DFT results

| Crystal | Case | Theory | Remark | ¹¹⁵In isotropic hyperfine coupling constant [MHz] | Principal ¹¹⁵In hyperfine coupling constant of least magnitude [MHz] | A_mid(¹¹⁵In) (hyperfine principal value of intermediate magnitude) [MHz] | A_max(¹¹⁵In) (hyperfine principal value of largest magnitude) [MHz] |
|---|---|---|---|---|---|---|---|
| amorphous InGaZnO₄ | In atom (neighbours O at 2.07, 2.10, 2.11, 2.19 and 2.61 Å; H at 2.21 Å; nearest metal Ga at 3.21 Å; 2.21 Å from the defect) at interstitial H (charge 0; as H on metal; nearest metals Zn at 1.7 Å, In at 2.2 Å, Ga at 2.7 Å, Ga at 3.1 Å and Ga at 3.2 Å) | HSE06 on r2SCAN geometries | a learned potential made the glass; the structure isn't a minimum in HSE06; this method's Ga and In couplings were 30 to 70% too small in two measured radicals; the isotropic part lacks core polarization; this form is never the stable one in HSE06 | -180 | -154 | -191 | -195 |